ordered Cs0.75K0.25Br (Pm-3m) | LAK (remark: doubtful: it includes the strain energy of another functional's geometry) | energy of mixing from KBr and CsBr in the Fm-3m structure 32.42 meV/atom